Simulation summary

## Hf2ZrTiN4 (hafnium zirconium titanium nitride) in R-3m, (11-20) facet, 6.3 Å thick film
optPBE-vdW results
work function: 3.58 eV

## LaN2 (lanthanum nitride) in C2/c, (0 1 0) facet, 4.1 Å thick film
PBEsol results
work function: 2.39 eV